Calculated properties

* TaFePt₂ (space group #123): DFT (r2SCAN) tantalum 5d density of states at the Fermi energy per eV per tantalum atom 0.77, iron 3d density of states at the Fermi energy per eV per iron atom 0.94, platinum 5d density of states at the Fermi energy per eV per platinum atom 0.23
* GdAgTl (space group P-6m2): DFT (r2SCAN) gadolinium 5d density of states at the Fermi energy per eV per gadolinium atom 0.93, gadolinium 4f density of states at the Fermi energy per eV per gadolinium atom 0.039, silver 4d density of states at the Fermi energy per eV per silver atom 0.052, thallium 6s density of states at the Fermi energy per eV per thallium atom 0.018, thallium 6p density of states at the Fermi energy per eV per thallium atom 0.44